Calculated properties

Q: What does HSE06 give for Zn₂Au₂Pt₃Pd [I4mm]?
A: The calculated band gap is 0.00 eV.

Q: What does r2SCAN give for a (010)-oriented surface of Rh₂Ta [Cmmm] (6.0 Å thick)?
A: The γ_surf is 2.85 J m-2.

Q: What does r2SCAN give for Al replacing Ga (Al_Ga) (7-fold site) in Ga₇Cu₂Y₃ [C2/m] (site fraction 1/21)?
A: The density of states within about 0.4 eV of the Fermi energy is 0.298 states/eV per atom.

Q: What does HLE16 give for a (100)-oriented surface of TlCs₂Sb [Imm2] (6.9 Å thick)?
A: The CBM depth below vacuum is 2.32 eV.

Task: estimate the r²SCAN+rVV10 result for Pb substituting for S (site 3 of 3) in TiS3 [P21/m] (1 in 24).
Answer: total spin magnetic moment of the cell 1.99 Bohr magnetons and largest atomic spin magnetic moment 0.418 Bohr magnetons

Q: What does MACE-MPA-0 (machine-learned potential) give for Mg3TiCo3Rh [I212121]?
A: The arithmetic mean of the Voigt and Reuss shear moduli is 50.75 GPa, the modulus of elasticity (Hill average) is 132.8 GPa, the highest zone-center phonon frequency of the computed cell is 337.1 cm^-1, the formation energy referenced to the P4/mmm phases of Mg₃TiRh₄ and Mg₃TiCo₄ is 1.695 meV per atom, the isotropic Poisson ratio (VRH) is 0.308 and the longitudinal wave velocity of the polycrystalline aggregate is 5.561 km/s.

Q: What does TM give for a (100)-oriented surface of Ni₂Co₃Fe₂ [C2/m] (11.5 Å thick)?
A: The magnetic moment is 1.74 μ_B/atom.

Task: estimate the rev-vdW-DF2 result for a (001)-oriented surface of PdTa₂ [Fmmm] (12.8 Å thick) (remark: doubtful: it includes the strain energy of another functional's geometry).
Answer: γ_surf 3.54 J m-2

Q: What does vdW-DF-cx give for a neutral As vacancy (site 1 of 2) in Al7P5As2 [R3m] (56-atom cell) (remark: doubtful: the moment doesn't fit the electron count, so bands are partly filled on this k-mesh)?
A: The total spin magnetic moment of the cell is 0.778 Bohr magnetons and the largest atomic spin magnetic moment is 0.046 Bohr magnetons.

Task: estimate the DD-RSH-CAM result for AlYGeO₅ [Pbam].
Answer: calculated largest eigenvalue gap in the neighborhood of the Fermi level 7.640 eV and calculated energy gap between occupied and unoccupied states 7.640 eV

Q: What does EV93 give for a (112̄0)-oriented surface of ZnSnSbBi [R3m] (4.5 Å thick)?
A: The VBM depth below vacuum is 4.24 eV.

Task: estimate the EAM (force field) result for a (010)-oriented surface of Ni₄Pt₃Fe [Immm] (3.7 Å thick).
Answer: γ_surf 2.54 J m-2